DFT results

According to r2SCAN meta-GGA, SrCo2Al9 in P6/mmm has a 1D u_rms(Sr) at 298 K of 0.120 Å, a 1D u_rms(Co) at 298 K of 0.062 Å and a 1D u_rms(Al) at 298 K of 0.082 Å.
According to r2SCAN meta-GGA, CuSeO4·H2O in P-1 has a 1D u_rms(Cu) at 298 K of 0.101 Å, a 1D u_rms(H) at 298 K of 0.177 Å, a 1D u_rms(Se) at 298 K of 0.089 Å and a 1D u_rms(O) at 298 K of 0.118 Å.
At the r2SCAN meta-GGA level, monoclinic Cu2SiS3 in Cc shows a 1D u_rms(Cu) at 298 K of 0.119 Å, a 1D u_rms(Si) at 298 K of 0.082 Å and a 1D u_rms(S) at 298 K of 0.088 Å.
According to r2SCAN meta-GGA, Rb2SrP2O6 in C2/m has a 1D u_rms(Rb) at 298 K of 0.131 Å, a 1D u_rms(Sr) at 298 K of 0.084 Å, a 1D u_rms(P) at 298 K of 0.083 Å and a 1D u_rms(O) at 298 K of 0.122 Å.
At the r2SCAN meta-GGA level, Rb2CO3 in P21/c shows a 1D u_rms(Rb) at 298 K of 0.150 Å, a 1D u_rms(C) at 298 K of 0.125 Å and a 1D u_rms(O) at 298 K of 0.166 Å.
According to r2SCAN meta-GGA, K2ZnH4 in Pnma has a 1D u_rms(K) at 298 K of 0.155 Å, a 1D u_rms(Zn) at 298 K of 0.129 Å and a 1D u_rms(H) at 298 K of 0.215 Å.
At the r2SCAN meta-GGA level, Ag2MnGeS4 in I-4 shows a 1D u_rms(Ag) at 298 K of 0.183 Å, a 1D u_rms(Mn) at 298 K of 0.131 Å, a 1D u_rms(Ge) at 298 K of 0.105 Å and a 1D u_rms(S) at 298 K of 0.127 Å.
According to r2SCAN meta-GGA, Ba7Sn(BO3)6 in R-3 has a 1D u_rms(Ba) at 298 K of 0.099 Å, a 1D u_rms(Sn) at 298 K of 0.072 Å, a 1D u_rms(B) at 298 K of 0.089 Å and a 1D u_rms(O) at 298 K of 0.107 Å.
According to r2SCAN+rVV10, orthorhombic Ga2Se3 has a 1D u_rms(Ga) at 298 K of 0.104 Å and a 1D u_rms(Se) at 298 K of 0.106 Å.
At the r2SCAN+rVV10 level, SrCa2SnSe4 in P2/m shows a 1D u_rms(Sr) at 298 K of 0.097 Å, a 1D u_rms(Ca) at 298 K of 0.101 Å, a 1D u_rms(Sn) at 298 K of 0.131 Å and a 1D u_rms(Se) at 298 K of 0.100 Å.
According to r2SCAN+U, MgNiO2 in P4/mmm has a 1D u_rms(Mg) at 298 K of 0.063 Å, a 1D u_rms(Ni) at 298 K of 0.058 Å and a 1D u_rms(O) at 298 K of 0.064 Å.
At the r2SCAN+U level, V2Si4O11 in P-1 shows a 1D u_rms(V) at 298 K of 0.070 Å, a 1D u_rms(Si) at 298 K of 0.069 Å and a 1D u_rms(O) at 298 K of 0.091 Å.
According to r2SCAN+rVV10, SrAt2 in P-3m1 has a 1D u_rms(Sr) at 298 K of 0.176 Å and a 1D u_rms(At) at 298 K of 0.178 Å.
According to r2SCAN meta-GGA, CuMgAs2O7 in P21/c has a 1D u_rms(Cu) at 298 K of 0.087 Å, a 1D u_rms(Mg) at 298 K of 0.082 Å, a 1D u_rms(As) at 298 K of 0.069 Å and a 1D u_rms(O) at 298 K of 0.103 Å.
According to r2SCAN+rVV10, Ba2CaTe3 in P-3m1 has a 1D u_rms(Ba) at 298 K of 0.108 Å, a 1D u_rms(Ca) at 298 K of 0.115 Å and a 1D u_rms(Te) at 298 K of 0.108 Å.
According to r2SCAN meta-GGA, La3Ga5SiO14 in P3 has a 1D u_rms(La) at 298 K of 0.083 Å, a 1D u_rms(Ga) at 298 K of 0.085 Å, a 1D u_rms(Si) at 298 K of 0.079 Å and a 1D u_rms(O) at 298 K of 0.108 Å.
According to r2SCAN+rVV10, ScInTe3 in Cmc21 has a 1D u_rms(Sc) at 298 K of 0.118 Å, a 1D u_rms(In) at 298 K of 0.136 Å and a 1D u_rms(Te) at 298 K of 0.122 Å.
At the r2SCAN meta-GGA level, Lu2Si2O7 in P21/c shows a 1D u_rms(Lu) at 298 K of 0.066 Å, a 1D u_rms(Si) at 298 K of 0.062 Å and a 1D u_rms(O) at 298 K of 0.086 Å.
At the r2SCAN meta-GGA level, Nb4Co4Si7 in I4/mmm shows a 1D u_rms(Nb) at 298 K of 0.055 Å, a 1D u_rms(Co) at 298 K of 0.059 Å and a 1D u_rms(Si) at 298 K of 0.063 Å.
At the r2SCAN meta-GGA level, oP10-FeB4 shows a 1D u_rms(Fe) at 298 K of 0.050 Å and a 1D u_rms(B) at 298 K of 0.062 Å.
According to r2SCAN meta-GGA, Na2SnTeO6 in P21/c has a 1D u_rms(Na) at 298 K of 0.100 Å, a 1D u_rms(Sn) at 298 K of 0.053 Å, a 1D u_rms(Te) at 298 K of 0.048 Å and a 1D u_rms(O) at 298 K of 0.082 Å.
According to r2SCAN+rVV10, MgAl2Se4 in R-3m has a 1D u_rms(Mg) at 298 K of 0.119 Å, a 1D u_rms(Al) at 298 K of 0.101 Å and a 1D u_rms(Se) at 298 K of 0.102 Å.
According to r2SCAN meta-GGA, Ta2Ru3Sn2 in R3m has a 1D u_rms(Ta) at 298 K of 0.056 Å, a 1D u_rms(Ru) at 298 K of 0.054 Å and a 1D u_rms(Sn) at 298 K of 0.061 Å.
According to r2SCAN+U, Co4B6O13 in I-43m has a 1D u_rms(Co) at 298 K of 0.066 Å, a 1D u_rms(B) at 298 K of 0.060 Å and a 1D u_rms(O) at 298 K of 0.067 Å.
At the r2SCAN+U+rVV10 level, Cs3CoBr5 in I4/mcm shows a 1D u_rms(Cs) at 298 K of 0.172 Å, a 1D u_rms(Co) at 298 K of 0.152 Å and a 1D u_rms(Br) at 298 K of 0.182 Å.
At the r2SCAN meta-GGA level, ordered Mg0.25Zn0.75S in I-42m shows a 1D u_rms(Mg) at 298 K of 0.105 Å, a 1D u_rms(Zn) at 298 K of 0.104 Å and a 1D u_rms(S) at 298 K of 0.093 Å.
At the r2SCAN+U level, Ca3MnO4 in C2/m shows a 1D u_rms(Ca) at 298 K of 0.070 Å, a 1D u_rms(Mn) at 298 K of 0.089 Å and a 1D u_rms(O) at 298 K of 0.079 Å.
At the r2SCAN+U level, Mn2(PO4)F in C2/c shows a 1D u_rms(Mn) at 298 K of 0.091 Å, a 1D u_rms(P) at 298 K of 0.070 Å, a 1D u_rms(O) at 298 K of 0.096 Å and a 1D u_rms(F) at 298 K of 0.130 Å.
At the r2SCAN+rVV10 level, CuGa2AsTe2 in I-4m2 shows a 1D u_rms(Cu) at 298 K of 0.120 Å, a 1D u_rms(Ga) at 298 K of 0.101 Å, a 1D u_rms(As) at 298 K of 0.093 Å and a 1D u_rms(Te) at 298 K of 0.096 Å.
At the r2SCAN meta-GGA level, SrTb2O4 in Pnma shows a 1D u_rms(Sr) at 298 K of 0.082 Å, a 1D u_rms(Tb) at 298 K of 0.065 Å and a 1D u_rms(O) at 298 K of 0.082 Å.
At the r2SCAN+U level, orthorhombic perovskite NaCoF3 shows a 1D u_rms(Na) at 298 K of 0.128 Å, a 1D u_rms(Co) at 298 K of 0.082 Å and a 1D u_rms(F) at 298 K of 0.115 Å.
At the r2SCAN meta-GGA level, Nd2O2(O2) in C2/m shows a 1D u_rms(Nd) at 298 K of 0.065 Å and a 1D u_rms(O) at 298 K of 0.081 Å.